We ran rev-vdW-DF2 on CH$_{3}$CH$_{2}$CH$_{2}$ on the Si-terminated (110) surface of Mo$_{5}$Si$_{3}$ and found that its net Bader charge on the adsorbate is -0.39 e, its work function change on adsorption (one adsorbate per 1.01 nm²) is -0.34 eV and its highest harmonic wavenumber of the adsorbate is 3005 cm-1.
We ran rev-vdW-DF2 on CH3CHOH adsorbed on Mo(110) precovered with 2.3 (EtCp) per nm² (1.75 nm² cell) and found that its net Bader charge on the adsorbate is -0.56 e, its work function change on adsorption is 0.04 eV and its highest harmonic wavenumber of the adsorbate is 3514 cm-1.
When CH$_{3}$ on CH$_{2}$CHCH$_{2}$-precovered Ir(211) (1.8 CH$_{2}$CHCH$_{2}$/nm²) (1.09 nm² cell) is calculated with rev-vdW-DF2, the net Bader charge on the adsorbate is -0.19 e, the work function change on adsorption is -0.07 eV and the highest harmonic wavenumber of the adsorbate is 3017 cm-1.
We ran rev-vdW-DF2 on HCOO on PF$_{3}$-precovered Rh(111) (3.0 PF$_{3}$/nm²) (1.01 nm² cell) and found that its net Bader charge on the adsorbate is -0.51 e, its work function change on adsorption is -0.25 eV and its highest harmonic wavenumber of the adsorbate is 2952 cm-1.
When SiH$_{2}$I adsorbed on Si-terminated tetragonal MoSi$_{2}$(112) precovered with 1.8 C$_{6}$H$_{6}$ per nm² (1.65 nm² cell) is calculated with rev-vdW-DF2, the net Bader charge on the adsorbate is -0.32 e, the work function change on adsorption is 0.15 eV and the highest harmonic wavenumber of the adsorbate is 2057 cm-1.
We ran rev-vdW-DF2 on SiHCH$_{3}$* on NiSi(010) (Ni/Si termination, cell with b < a < c) (remark: some starts fell apart, so it may be short-lived) and found that its net Bader charge on the adsorbate is 0.08 e, its work function change on adsorption (one adsorbate per 1.16 nm²) is -0.45 eV and its highest harmonic wavenumber of the adsorbate is 3032 cm-1.
When pyridine adsorbed on bare InAs(110) (coverage 0.64 per nm², intact) is calculated with r²SCAN+rVV10, the net Bader charge on the adsorbate is 0.06 e and the vacuum level shift on adsorption is -0.82 eV.
When MoO2Cl2 adsorbed on Pt(111), with a quarter layer of O in fcc hollows (2×2) (coverage 0.94 per nm², intact) is calculated with r²SCAN+rVV10 (remark: the program warned about an electronic state; a bond of the surface opens), the net Bader charge on the adsorbate is 0.04 e and the work function change on adsorption is 0.31 eV.
We ran rev-vdW-DF2 on SiH3Cl adsorbed on Si-terminated MnP-type RhSi(011) (axes b < a < c) precovered with 4.4 PF3 per nm² (1.58 nm² cell) (remark: an adsorbed state may be short-lived) and found that its net Bader charge on the adsorbate is 0.03 e, its work function change on adsorption is -0.30 eV and its highest harmonic wavenumber of the adsorbate is 2204 cm-1.
We ran r²SCAN+rVV10 on Br2 adsorbed on bare monoclinic HfO2(-111) (coverage 0.76 per nm², intact) (remark: at best metastable, as a reacted form is lower in r2SCAN+rVV10) and found that its net Bader charge on the adsorbate is -0.08 e and its vacuum level shift on adsorption is -0.16 eV.
We ran rev-vdW-DF2 on AlH(N(CH$_{3}$)$_{3}$) adsorbed on Al-terminated NiAl(100) and found that its net Bader charge on the adsorbate is -0.41 e, its work function change on adsorption (one adsorbate per 1.0 nm²) is -1.60 eV and its highest harmonic wavenumber of the adsorbate is 3039 cm-1.
We ran rev-vdW-DF2 on N2O adsorbed on Ru(0001) precovered with 2.9 CH2CHCH2 per nm² (1.02 nm² cell) and found that its net Bader charge on the adsorbate is -1.27 e, its work function change on adsorption is 0.39 eV and its highest harmonic wavenumber of the adsorbate is 876 cm-1.
When SiMe3(NHSiMe3) adsorbed on bare wurtzite ZnO(10-10) (coverage 0.54 per nm², intact) is calculated with r²SCAN+rVV10 (remark: at best metastable, as a reacted form is lower in r2SCAN+rVV10), the net Bader charge on the adsorbate is 0.16 e and the vacuum level shift on adsorption is -0.84 eV.
We ran r²SCAN+rVV10 on the Mo(CO)6 adsorption complex on clean Cu(100) (adsorbed as the whole molecule, 0.99 per square nanometre) (remark: at best metastable, as a reacted form is lower in r2SCAN+rVV10) and found that its net Bader charge on the adsorbate is -1.04 e and its work function change on adsorption is 0.04 eV.
When TiCl$_{4}$ on Si-terminated C54 TiSi$_{2}$(111) with preadsorbed CH$_{3}$ (8.8 nm⁻²) (1.36 nm² cell) is calculated with rev-vdW-DF2 (remark: the surface itself rearranges; an adsorbed state may be short-lived; may include a further rebuilding of the surface), the net Bader charge on the adsorbate is -0.28 e, the work function change on adsorption is 0.89 eV and the highest harmonic wavenumber of the adsorbate is 474 cm-1.